Task: estimate the HISS result for Ge substituting for Ga in In5GaTeSe5 in P3m1 (1 in 4).
Answer: computed gap between the highest occupied and lowest unoccupied levels 0.000 eV

Q: What does DFT (PBEsol) give for CdInPSe in R3m?
A: The directional harmonic mean hole mass ⟨1/mh*⟩⁻¹ is 0.113 m_e, the Voigt–Reuss–Hill shear modulus is 23.25 GPa, the E_VRH is 61.64 GPa, the C11 is 95.27 GPa and the C12 is 42.03 GPa.

Task: estimate the HSE06 hybrid DFT result for the (110) surface of AgHS in Ama2 (8.6 Å film).
Answer: ionization energy 6.10 eV

Task: estimate the HSE12s result for FePt2Mn in Cmmm.
Answer: atomic volume 15.2 Å³ per atom

Q: What does HLE16 give for Ge8S5Se2Te in No. 8?
A: The 589 nm reflectivity is 55.66 %, the extinction coefficient at 589 nm is 3.001, the optical constant n at 193 nm is 1.087 and the extinction coefficient at 193 nm is 1.917.

Q: What does r2SCAN+D3(BJ)-ATM give for the neutral tellurium self-interstitial in Cd3MgSe2Te2 in No. 156 (48 atoms/cell)?
A: The computed largest spacing between adjacent energy levels near the Fermi level is 0.904 eV and the computed gap between the highest occupied and lowest unoccupied levels is 0.904 eV.

Task: estimate the DFT (PBEsol) result for Ge4Hf2Ti3 in No. 14.
Answer: elastic Debye temperature θD 423.9 K

Q: What does r2SCAN+D3(BJ) give for a sheet of HfZrTiS6 in Cm (2 layers)?
A: The electron affinity χ is 5.64 eV.